GGA-PBEsol predicts that MoPt6Pd (P4/mmm) has a density of states within about 0.4 eV of the Fermi level of 1.021 states/eV per atom.